Simulation summary

Task: estimate the r2SCAN+rVV10 result for bis(tert-butylimido)bis(dimethylamido)molybdenum adsorbed on a full inhibitor layer of pyridine (bound by pyridine → C5H4N* + ½ H2; 4.6 per nm²) on clean molybdenum (110) surface (1.54 nm² cell).
Answer: shortest distance from the molecule's H to an inhibitor's H 2.24 Å, height of the precursor's Mo above the undisturbed layer's top heavy atom 3.8 Å and net Bader charge of the adsorbed molecule 0.00 e

Q: What does r2SCAN+rVV10 give for tetrakis(dimethylamido)molybdenum adsorbed on a full inhibitor layer of acetylacetone (enol) (bound by Hacac → C5H7O2* + ½ H2; 3.4 per nm²) on clean (100) surface of TiN (1.78 nm² cell) (remark: its electronic state is in doubt)?
A: The shortest distance from the molecule's H to an inhibitor's H is 2.24 Å, the height of the precursor's Mo above the undisturbed layer's top heavy atom is 4.2 Å and the net Bader charge of the adsorbed molecule is 0.03 e.

Q: What does r2SCAN+rVV10 give for tetrakis(dimethylamido)hafnium adsorbed on a full inhibitor layer of butanethiol (bound by BuSH → C4H9S* + ½ H2; 6.1 per nm²) on bare Co(0001) (1.47 nm² cell)?
A: The shortest distance from the molecule's H to an inhibitor's H is 2.28 Å, the height of the precursor's Hf above the undisturbed layer's top heavy atom is 4.0 Å and the net Bader charge of the adsorbed molecule is 0.01 e.

Q: What does r2SCAN+rVV10 give for tricarbonyl(trimethylenemethane)ruthenium adsorbed on a full inhibitor layer of butanethiol (bound by BuSH → C4H9S* + ½ H2; 5.4 per nm²), less one molecule per cell, on clean platinum (111) surface (1.67 nm² cell)?
A: The shortest distance from the molecule's H to an inhibitor's H is 2.27 Å, the height of the precursor's Ru above the undisturbed layer's top heavy atom is 1.2 Å and the net Bader charge of the adsorbed molecule is -0.01 e.

Task: estimate the r2SCAN+rVV10 result for tetrakis(dimethylamido)zirconium adsorbed on a full inhibitor layer of butanethiol (bound by BuSH → C4H9S* + ½ H2; 6.1 per nm²) on clean copper (111) surface (1.48 nm² cell).
Answer: shortest distance from the molecule's H to an inhibitor's H 2.26 Å, height of the precursor's Zr above the undisturbed layer's top heavy atom 4.5 Å and net Bader charge of the adsorbed molecule 0.01 e

Task: estimate the r2SCAN+rVV10 result for tetrakis(dimethylamido)molybdenum adsorbed on a full inhibitor layer of bis(dimethylamino)dimethylsilane (bound by SiMe2(NMe2)2 + H* → SiC4H12N* + C2H7N; 1.8 per nm²) on a-Al2O3 slab with 7.2 surface OH per nm² (1.11 nm² cell) (remark: one patch of a glass that a learned potential made; the slab has a lower form).
Answer: shortest distance from the molecule's H to an inhibitor's H 2.25 Å, height of the precursor's Mo above the undisturbed layer's top heavy atom 3.2 Å and net Bader charge of the adsorbed molecule 0.01 e

Task: estimate the r2SCAN+rVV10 result for (cyclopentadienyl)tris(dimethylamido)hafnium adsorbed on a full inhibitor layer of C6H6 (bound by C6H6 → C6H5* + ½ H2; 2.7 per nm²) on clean tungsten (110) surface (1.48 nm² cell).
Answer: shortest distance from the molecule's H to an inhibitor's H 2.18 Å, height of the precursor's Hf above the undisturbed layer's top heavy atom 3.9 Å and net Bader charge of the adsorbed molecule -0.01 e

Q: What does r2SCAN+rVV10 give for (2,4-dimethylpentadienyl)(ethylcyclopentadienyl)ruthenium adsorbed on a full inhibitor layer of trimethoxy(propyl)silane (bound by Si(nPr)(OMe)3 → SiC6H15O3* + ½ H2; 1.9 per nm²) on clean ruthenium (0001) surface (1.57 nm² cell)?
A: The shortest distance from the molecule's H to an inhibitor's H is 2.04 Å, the height of the precursor's Ru above the undisturbed layer's top heavy atom is 1.8 Å and the net Bader charge of the adsorbed molecule is 0.01 e.

Q: What does r2SCAN+rVV10 give for tricarbonyl(trimethylenemethane)ruthenium adsorbed on a full inhibitor layer of butanethiol (bound by BuSH + OH* → C4H9S* + H2O; 5.2 per nm²), less one molecule per cell, on amorphous InGaZnO4 with 6.9 OH per nm² (1.16 nm² cell) (remark: one patch of a glass that a learned potential made; the slab has a lower form)?
A: The shortest distance from the molecule's H to an inhibitor's H is 2.25 Å, the height of the precursor's Ru above the undisturbed layer's top heavy atom is 2.3 Å and the net Bader charge of the adsorbed molecule is 0.00 e.

Q: What does r2SCAN+rVV10 give for (cyclopentadienyl)tris(dimethylamido)hafnium adsorbed on a full inhibitor layer of trimethoxy(propyl)silane (bound by Si(nPr)(OMe)3 + H* → SiC5H13O2* + CH4O; 2.5 per nm²) on a-HfO2 slab with 6.7 surface OH per nm² (1.19 nm² cell) (remark: one patch of a glass that a learned potential made)?
A: The shortest distance from the molecule's H to an inhibitor's H is 2.12 Å, the height of the precursor's Hf above the undisturbed layer's top heavy atom is 2.3 Å and the net Bader charge of the adsorbed molecule is 0.00 e.

Task: estimate the r2SCAN+rVV10 result for bis(ethylcyclopentadienyl)ruthenium adsorbed on a full inhibitor layer of (dimethylamino)dimethyl(octyl)silane (bound by SiMe2(nOct)(NMe2) + H* → SiC10H23* + C2H7N; 0.7 per nm²) on SiOCH model surface of methylated a-SiO2 (2.8 Si-CH3/nm², 1.4 OH/nm²) (1.45 nm² cell) (remark: one patch of a glass that a learned potential made; the slab may have a lower form).
Answer: shortest distance from the molecule's H to an inhibitor's H 2.16 Å, height of the precursor's Ru above the undisturbed layer's top heavy atom 1.8 Å and net Bader charge of the adsorbed molecule 0.02 e

Q: What does r2SCAN+rVV10 give for bis(ethylcyclopentadienyl)ruthenium adsorbed on a full inhibitor layer of ethanol (bound by EtOH + OH* → C2H5O* + H2O; 5.6 per nm²) on Cu2O(100) slab with 5.6 bridge-bonded OH per nm² (native Cu oxide model) (1.43 nm² cell)?
A: The shortest distance from the molecule's H to an inhibitor's H is 2.15 Å, the height of the precursor's Ru above the undisturbed layer's top heavy atom is 3.6 Å and the net Bader charge of the adsorbed molecule is 0.01 e.

Q: What does r2SCAN+rVV10 give for (cyclopentadienyl)tris(dimethylamido)hafnium adsorbed on a full inhibitor layer of butanoic acid (bound by nPrCOOH + NH2* → C4H7O2* + NH3; 4.3 per nm²) on amorphous Si3N4 with 4.3 NH2 and 4.3 NH per nm² (1.16 nm² cell) (remark: one patch of a glass that a learned potential made; the slab has a lower form)?
A: The shortest distance from the molecule's H to an inhibitor's H is 2.11 Å, the height of the precursor's Hf above the undisturbed layer's top heavy atom is 1.7 Å and the net Bader charge of the adsorbed molecule is 0.03 e.

Q: What does r2SCAN+rVV10 give for tetrakis(dimethylamido)hafnium adsorbed on a full inhibitor layer of bis(dimethylamino)dimethylsilane (bound by SiMe2(NMe2)2 + H* → SiC4H12N* + C2H7N; 2.3 per nm²) on hydroxylated monoclinic ZrO2(-111) facet bearing 4.5 bridging OH groups per square nanometer (1.33 nm² cell) (remark: the reference layer relaxed to a lower form)?
A: The shortest distance from the molecule's H to an inhibitor's H is 2.22 Å, the height of the precursor's Hf above the undisturbed layer's top heavy atom is 3.3 Å and the net Bader charge of the adsorbed molecule is 0.00 e.

Task: estimate the r2SCAN+rVV10 result for tetrakis(dimethylamido)hafnium adsorbed on a full inhibitor layer of butanethiol (bound by BuSH → C4H9S* + H*; 5.1 per nm²), less one molecule per cell, on bare C54-TiSi2(001) (1.57 nm² cell) (remark: the slab has a lower form).
Answer: shortest distance from the molecule's H to an inhibitor's H 2.08 Å, height of the precursor's Hf above the undisturbed layer's top heavy atom 1.8 Å and net Bader charge of the adsorbed molecule 0.03 e